DFT results

We ran DFT (r2SCAN) on Zr3TiC2Se2 in P3m1 and found that its average partial charge on zirconium by Bader partitioning is 1.77 e, its average partial charge on titanium by Bader partitioning is 1.60 e, its average partial charge on carbon by Bader partitioning is -2.18 e and its average partial charge on selenium by Bader partitioning is -1.27 e.
We ran r2SCAN+rVV10 shifted to the HSE06 gap on Ca2(O2)Br3 in C2/m and found that its real part of the refractive index at 589 nm with the electric field 9° off the a axis is 1.78, its n (λ = 589 nm, E nearly ⊥ ab) is 1.83 and its n_b(589 nm) is 1.88.
When Y10Sn3Te3 in P-62m is calculated with DFT (r2SCAN), the plasma energy is 2.16 eV, the root mean square (RMS) electron velocity on the Fermi surface is 3.01 ×10⁵ m/s, the ρ_0 × λ is 36.9 ×10⁻¹⁶ Ω m², the lowest Drude plasma frequency is 1.86 eV, the maximum plasma energy ħω_p is 2.67 eV and the ρ_0λ along the best axis is 27.6 ×10⁻¹⁶ Ω m².
When GaPd2Ba2 in No. 71 is calculated with DFT (r2SCAN), the L* is 76, the CIELAB a* is 0.00, the CIE 1976 b* coordinate is 10 and the C* (CIELAB color) is 10.